DFT results

Q: What does scalar-relativistic LDA give for the isolated neutral As–As diatomic system (lowest-energy state found, with respect to the isolated atoms) (remark: not checked against measurements)?
A: The interaction energy (0.25 Å apart) is 10997.5 eV, the interaction energy (0.3 Å apart) is 7163.0 eV, the interaction energy (0.35 Å apart) is 4745.3 eV, the interaction energy (0.4 Å apart) is 3297.2 eV, the interaction energy (0.45 Å apart) is 2362.7 eV and the interaction energy (0.5 Å apart) is 1716.5 eV.

Q: What does scalar-relativistic ωB97M-V give for the Cu–Kr pair (neutral atoms, isolated) (lowest-energy state found, with respect to the isolated atoms) (remark: not checked against measurements)?
A: The interaction energy (1.2 Å apart) is 44.70 eV, the interaction energy (1.3 Å apart) is 28.88 eV, the interaction energy (1.4 Å apart) is 18.64 eV, the interaction energy (1.5 Å apart) is 11.99 eV, the interaction energy (1.6 Å apart) is 7.680 eV and the interaction energy (1.8 Å apart) is 3.130 eV.

Task: estimate the scalar-relativistic MP2 result for the Sr–Ag pair (neutral atoms, isolated) (lowest-energy state found, with respect to the isolated atoms) (remark: not checked against measurements).
Answer: interaction energy (1 Å apart) 201.8 eV, interaction energy (1.1 Å apart) 127.7 eV, interaction energy (1.2 Å apart) 82.50 eV, interaction energy (1.3 Å apart) 54.03 eV, interaction energy (1.4 Å apart) 35.68 eV and interaction energy (1.5 Å apart) 23.55 eV

Q: What does scalar-relativistic PBE0 give for the Ag–Hf pair (neutral atoms, isolated) (lowest-energy state found, with respect to the isolated atoms) (remark: not checked against measurements)?
A: The interaction energy (0.4 Å apart) is 7612.3 eV, the interaction energy (0.45 Å apart) is 5265.4 eV, the interaction energy (0.5 Å apart) is 3703.5 eV, the interaction energy (0.6 Å apart) is 1980.4 eV, the interaction energy (0.7 Å apart) is 1128.0 eV and the interaction energy (0.8 Å apart) is 656.5 eV.

Q: What does scalar-relativistic ωB97M-V give for the Si–Ba pair (neutral atoms, isolated) (lowest-energy state found, with respect to the isolated atoms) (remark: not checked against measurements)?
A: The interaction energy (0.6 Å apart) is 838.5 eV, the interaction energy (0.7 Å apart) is 508.5 eV, the interaction energy (0.8 Å apart) is 321.8 eV, the interaction energy (0.9 Å apart) is 215.8 eV, the interaction energy (1 Å apart) is 151.3 eV and the interaction energy (1.1 Å apart) is 107.2 eV.

Q: What does scalar-relativistic ωB97M-V give for an isolated pair of neutral Rh and Pt atoms (lowest electronic state found, relative to the separate atoms) (remark: not checked against measurements; lacks spin-orbit coupling, which matters here)?
A: The interaction energy (1.8 Å apart) is 2.451 eV, the interaction energy (2 Å apart) is -1.334 eV and the interaction energy (2.2 Å apart) is -2.281 eV.

Task: estimate the scalar-relativistic MP2 result for the N–Bi pair (neutral atoms, isolated) (lowest-energy state found, with respect to the isolated atoms) (remark: not checked against measurements; lacks spin-orbit coupling, which matters here).
Answer: interaction energy (0.8 Å apart) 194.2 eV, interaction energy (0.9 Å apart) 122.1 eV, interaction energy (1 Å apart) 77.45 eV, interaction energy (1.1 Å apart) 47.80 eV, interaction energy (1.2 Å apart) 28.20 eV and interaction energy (1.3 Å apart) 15.43 eV

Q: What does scalar-relativistic CCSD(T) give for the Si–Mn pair (neutral atoms, isolated) (lowest-energy state found, with respect to the isolated atoms) (remark: not checked against measurements)?
A: The interaction energy (0.15 Å apart) is 11840.5 eV, the interaction energy (0.2 Å apart) is 6775.7 eV, the interaction energy (0.25 Å apart) is 4328.3 eV, the interaction energy (0.3 Å apart) is 2871.9 eV, the interaction energy (0.35 Å apart) is 1939.5 eV and the interaction energy (0.4 Å apart) is 1354.7 eV.